First-principles data

[r2SCAN] iodine trioxide (IO3) [R-3, No. 148]: ρ = 5.71 g/cm^3, signed distance to the hull of all other phases (positive above) = 212 meV per atom, cohesion energy = 2.43 eV/atom
[r2SCAN] Sr2Pt2Be [Immm]: ρ = 8.56 g/cm^3, signed distance to the hull of all other phases (positive above) = 83 meV per atom, cohesion energy = 4.48 eV/atom, DOS at EF = 0.49 per eV per atom
[r2SCAN] copper aluminum selenide CuAl5Se8 [F-43m, No. 216]: ρ = 4.70 g/cm^3, signed distance to the hull of all other phases (positive above) = 30 meV per atom, cohesion energy = 3.91 eV/atom
[r2SCAN] LiLaSn intermetallic [F-43m, No. 216]: ρ = 5.43 g/cm^3, signed distance to the hull of all other phases (positive above) = 153 meV per atom, cohesion energy = 3.56 eV/atom, DOS at EF = 0.11 per eV per atom
[r2SCAN] lithium yttrium silicide LiY2Si2 [P4/mbm, No. 127]: ρ = 3.71 g/cm^3, signed distance to the hull of all other phases (positive above) = 55 meV per atom, cohesion energy = 4.54 eV/atom, DOS at EF = 0.58 per eV per atom
[r²SCAN+rVV10] lutetium silver telluride LuAgTe2 [P2/m, No. 10]: ρ = 7.43 g/cm^3, cohesion energy = 4.16 eV/atom [experiment: LuAgTe2 (trigonal, CuScS2 type, P3m1): density = 8.06 g/cm³ (X-ray)]
[r2SCAN] cesium phosphide Cs3P7 [P41, No. 76]: ρ = 2.89 g/cm^3, signed distance to the hull of all other phases (positive above) = -45 meV per atom, cohesion energy = 3.13 eV/atom
[r2SCAN] ScTi2B4C [R-3m]: ρ = 4.29 g/cm^3, cohesion energy = 6.72 eV/atom, DOS at EF = 0.208 per eV per atom
[r2SCAN] yttrium aluminum carbide YAlC [Cmcm, No. 63]: ρ = 4.32 g/cm^3, signed distance to the hull of all other phases (positive above) = 5 meV per atom, cohesion energy = 5.62 eV/atom, DOS at EF = 0.12 per eV per atom
[r2SCAN] dilithium tetrafluoroberyllate (Li2BeF4) [Pnma, No. 62]: ρ = 1.88 g/cm^3, signed distance to the hull of all other phases (positive above) = 29 meV per atom, cohesion energy = 4.80 eV/atom
[r²SCAN+D4] Li3Ge4Br11 [C2, No. 5]: ρ = 3.91 g/cm^3
[r2SCAN] SrPo6Te2 [P4/nmm, No. 129]: ρ = 7.93 g/cm^3, signed distance to the hull of all other phases (positive above) = 60 meV per atom, cohesion energy = 2.56 eV/atom, DOS at EF = 0.33 per eV per atom